{"compound": "ordered MoS1.5Te0.5", "space_group": "P2_1/m", "method": "LDA (VWN)", "calculated band gap Eg [eV]": 0.32}